Simulation summary

ScIr2Ga (space group Fm-3m) (-2% biaxial strain in the (110) plane) was studied in DFT (PBEsol) (remark: without LO-TO splitting), where its highest optical phonon frequency at Γ equals 310 1/cm.